Computed values

At the r2SCAN+rVV10 and r2SCAN level, TaIrSe₄ (tantalum iridium selenide) in Cm, No. 8 (remark: signs depend on the cell's orientation) shows a piezoelectric stress coefficient (e11) of -0.03 C/m², a piezoelectric stress coefficient (e12) of -0.01 C/m², a piezoelectric stress coefficient (e13) of 0.14 C/m², a piezoelectric stress coefficient (e15) of -0.03 C/m², a piezoelectric stress coefficient (e24) of 0.36 C/m² and a piezoelectric stress coefficient (e26) of -0.18 C/m².
At the r2SCAN and HSE06 level, Ag₂MnGeS₄ in I4̄, No. 82 (remark: signs depend on the cell's orientation) shows a piezoelectric stress coefficient (e14) of 0.35 C/m², a piezoelectric stress coefficient (e15) of -0.04 C/m², a piezoelectric stress coefficient (e31) of -0.03 C/m² and a piezoelectric stress coefficient (e36) of 0.13 C/m².
At the DFT-r2SCAN level, Li₂ZnGeO₄ in Pc, No. 7 (remark: signs depend on the cell's orientation) shows a piezoelectric stress coefficient (e31) of 0.02 C/m², a piezoelectric stress coefficient (e32) of -0.04 C/m², a piezoelectric stress coefficient (e33) of -0.01 C/m² and a piezoelectric stress coefficient (e35) of 0.30 C/m².
According to DFT-r2SCAN, zinc-blende GaAs in F-43m (remark: signs depend on the cell's orientation) has a piezoelectric stress coefficient (e14) of -0.24 C/m². When it is measured, the piezoelectric coefficient e14 is -0.16 C/m² (zinc blende).
At the DFT-r2SCAN level, MgAgP (magnesium silver phosphide) in F4̄3m, No. 216 (remark: signs depend on the cell's orientation) shows a piezoelectric stress coefficient (e14) of -0.21 C/m².
At the DFT-r2SCAN level, Sr2YAlS5 in Cmc21 (remark: signs depend on the cell's orientation) shows a piezoelectric stress coefficient (e15) of 0.11 C/m², a piezoelectric stress coefficient (e24) of 0.05 C/m², a piezoelectric stress coefficient (e31) of 0.01 C/m², a piezoelectric stress coefficient (e32) of 0.21 C/m² and a piezoelectric stress coefficient (e33) of 0.01 C/m².
At the DFT-r2SCAN level, Be₄TeO₇ in F4̄3m, No. 216 (remark: signs depend on the cell's orientation) shows a piezoelectric stress coefficient (e14) of 0.00 C/m².
At the DFT-r2SCAN level, BaNb₂N₄ (barium niobium nitride) in Cc, No. 9 (remark: signs depend on the cell's orientation) shows a piezoelectric stress coefficient (e11) of 0.36 C/m², a piezoelectric stress coefficient (e12) of -0.76 C/m², a piezoelectric stress coefficient (e13) of -0.24 C/m², a piezoelectric stress coefficient (e15) of -0.09 C/m², a piezoelectric stress coefficient (e24) of -0.40 C/m² and a piezoelectric stress coefficient (e26) of -0.73 C/m².
According to r2SCAN+U and HSE06, Ag₂NiVS₄ (silver nickel vanadium sulfide) in P4̄2m, No. 111 (remark: signs depend on the cell's orientation) has a piezoelectric stress coefficient (e14) of 0.04 C/m² and a piezoelectric stress coefficient (e36) of 0.01 C/m².
At the DFT-r2SCAN level, K₃O(NO₂) in I4cm, No. 108 (remark: signs depend on the cell's orientation) shows a piezoelectric stress coefficient (e15) of 0.03 C/m², a piezoelectric stress coefficient (e31) of -0.12 C/m² and a piezoelectric stress coefficient (e33) of 0.24 C/m².
At the DFT-r2SCAN level, ScGa₇N₈ (scandium gallium nitride) in Cm, No. 8 (remark: signs depend on the cell's orientation) shows a piezoelectric stress coefficient (e31) of -0.01 C/m², a piezoelectric stress coefficient (e32) of 0.08 C/m², a piezoelectric stress coefficient (e33) of -0.06 C/m² and a piezoelectric stress coefficient (e35) of -0.29 C/m².
At the r2SCAN+U and HSE06 level, MgFe₃Cr₈O₁₆ (magnesium iron chromium oxide) in P4̄m2, No. 115 (remark: signs depend on the cell's orientation) shows a piezoelectric stress coefficient (e15) of -0.13 C/m² and a piezoelectric stress coefficient (e31) of 0.03 C/m².